Computed values

According to optB88-vdW//rev-vdW-DF2, the reaction CHC* → CH* + C* on Si-terminated ZrSi2(021) (axes c < a < b) (remark: the same calculation in rev-vdW-DF2 missed its lab check) has an intrinsic activation energy of the surface step, from the adsorbed reactant of 1.14 eV.
According to r2SCAN+rVV10//rev-vdW-DF2, *CH$_3$C(O)CC(CH)O → *CH$_2$C(O)CC(CH)O + *H over Ir(211) (remark: the same calculation in rev-vdW-DF2 missed its lab check) has an intrinsic activation energy of the surface step, from the adsorbed reactant of 0.65 eV.
According to RPBE//rev-vdW-DF2, SiCl$_4$* → SiCl$_3$* + Cl* on the Si-terminated Mo$_5$Si$_3$(110) surface (remark: the reactant is unbound in this method, so this means little) has an intrinsic activation energy of the surface step, from the adsorbed reactant of 0.86 eV.
According to RPBE//rev-vdW-DF2, Ti(C$_6$H$_6$)$_2$(ads) → Ti(C$_6$H$_6$)(ads) + C$_6$H$_6$(ads) on Al$_3$Ti(110) with Al termination (remark: DFT didn't follow the whole path; the reactant is unbound in this method, so this means little) has an intrinsic activation energy of the surface step, from the adsorbed reactant of 0.72 eV.
According to optB88-vdW//rev-vdW-DF2, the reaction C6H6* → cyclo[CCHCHCHCHCH]* + H* on Si-terminated C49-TiSi2(021) (axes a < c < b) (remark: the same calculation in rev-vdW-DF2 missed its lab check) has an intrinsic activation energy of the surface step, from the adsorbed reactant of 1.25 eV and a transition-state energy relative to the gas-phase reactant of 0.67 eV.
According to rev-vdW-DF2, the splitting of surface-bound Mo(NH)I into surface-bound Mo(NH) and one iodine adatom on the (001) face of beta-Mo$_2$N terminated by molybdenum and nitrogen (remark: this method missed its lab check; the program warned about an electronic state) has an intrinsic activation energy of the surface step, from the adsorbed reactant of 0.41 eV.
At the r2SCAN+rVV10//rev-vdW-DF2 level, the reaction Al(CH3CH(CH2)CH3)(hfac)* → Al(CH3CH(CH2)CH3)* + hfac* on Al-terminated θ-CuAl2(001) (hfac: hexafluoroacetylacetonate) (remark: the same calculation in rev-vdW-DF2 missed its lab check; the barrier may be too low, as DFT didn't follow the whole path) shows an intrinsic activation energy of the surface step, from the adsorbed reactant of 1.47 eV.
According to optB88-vdW//rev-vdW-DF2, *CH$_3$C(O)CHC(CH$_2$)O → *CH$_2$C(O)CHC(CH$_2$)O + *H over Co(0001) (remark: the same calculation in rev-vdW-DF2 missed its lab check) has an intrinsic activation energy of the surface step, from the adsorbed reactant of 0.84 eV.
According to rev-vdW-DF2, cyclo[C(CHCH$_3$)CHCHCHCHCH]_ads → cyclo[C(CHCH$_2$)CHCHCHCHCH]_ads + H_ads at the ruthenium (10$\bar{1}$1) surface (remark: this method missed its lab check) has an intrinsic activation energy of the surface step, from the adsorbed reactant of 0.36 eV.
According to rev-vdW-DF2, CH$_3$CH(CH$_3$)O ligand loss from Al(CH$_3$CH(CH$_3$)O)(C$_2$H$_5$)$_2$* to give Al(C$_2$H$_5$)$_2$* and CH$_3$CH(CH$_3$)O* on aluminum-terminated γ-TiAl(110) (remark: this method missed its lab check; a reactant or product has no intact minimum) has an intrinsic activation energy of the surface step, from the adsorbed reactant of 0.78 eV and a transition-state energy relative to the gas-phase reactant of -1.26 eV.
At the r2SCAN+rVV10//rev-vdW-DF2 level, BCl* → B* + Cl* on Cu(111) (remark: the same calculation in rev-vdW-DF2 missed its lab check) shows an intrinsic activation energy of the surface step, from the adsorbed reactant of 1.46 eV.
At the rev-vdW-DF2 level, Nb(CH$_3$)$_3$Cl$_2$(ads) → Nb(CH$_3$)$_2$Cl$_2$(ads) + CH$_3$(ads) on NbSi$_2$(10$\bar{1}$2) with Si termination (remark: this method missed its lab check) shows an intrinsic activation energy of the surface step, from the adsorbed reactant of 0.16 eV and a transition-state energy relative to the gas-phase reactant of -1.55 eV.
According to optB88-vdW//rev-vdW-DF2, the reaction Mo(C6H6)2* → Mo(cyclo[CCHCHCHCHCH])(C6H6)* + H* on Mo(110) precovered with 4.6 H per nm² (1.75 nm² cell) (remark: the same calculation in rev-vdW-DF2 missed its lab check on clean surfaces' barriers) has an intrinsic activation energy of the surface step, from the adsorbed reactant of 0.84 eV and a ΔΔE_TS (covered − clean, each vs. gas phase) of 0.21 eV.
At the r2SCAN+rVV10//rev-vdW-DF2 level, CNH$_2$* dissociation into NH$_2$* and C* on Rh(111) with 4.0 preadsorbed C atoms per nm² (in-plane cell area 1.01 nm²) (remark: the same calculation in rev-vdW-DF2 missed its lab check on clean surfaces' barriers; the layer rearranges into a higher form than its reference, and a lower one may exist; the slab's lower magnetic state isn't used) shows an intrinsic activation energy of the surface step, from the adsorbed reactant of 2.02 eV, a reverse activation energy relative to the separately adsorbed products of 1.20 eV and a ΔΔE_TS (covered − clean, each vs. gas phase) of 0.50 eV.
According to optB88-vdW//rev-vdW-DF2, the dissociation of adsorbed RuO(OH) into adsorbed RuO$_2$ and adsorbed H on the Ru/Si-terminated (110) surface of CsCl-type RuSi (remark: the same calculation in rev-vdW-DF2 missed its lab check) has an intrinsic activation energy of the surface step, from the adsorbed reactant of 1.11 eV.
According to RPBE//rev-vdW-DF2, the CO(a) → C(a) + O(a) step on a CoSi$_2$(111) slab with Si termination (remark: the surface itself rearranges; a much lower path may exist) has an intrinsic activation energy of the surface step, from the adsorbed reactant of 2.54 eV and a transition-state energy relative to the gas-phase reactant of 1.38 eV.